(0001)-oriented wurtzite-phase ZnO, surface-hydroxylated to 5.6 bridging OH groups/nm², S atom (in SH; bonded to H, and to Zn of the surface) of the adsorbed product of the step OH* + H2S → SH* + H2O, adsorbed at an areal density of 0.92/nm²
functional: r2SCAN+rVV10
remark: the slab has an unscreened polarization field; the product may have lower forms
S-H bond distance: 1.34 Å
adsorbate–substrate bond distance d(S–Zn): 2.28 Å
perpendicular height above the outermost heavy atom of the adsorbate-free substrate: 1.0 Å

(SH + H)/Ge(100)-(2×1) (one pair per dimer, all SH on one side of the row), surface S atom (bonded to H and Ge, and to Hf of the adsorbate; level with the adsorbate-free surface's top heavy atom) beside the adsorbed product of the step S-H* + HfCl4 → S-HfCl3* + HCl, adsorbed at an areal density of 0.78/nm²
functional: r2SCAN+rVV10
remark: the product may have lower forms
S-H bond distance: 1.35 Å
S-Ge bond distance: 2.33 Å
substrate–adsorbate bond distance d(S–Hf): 2.69 Å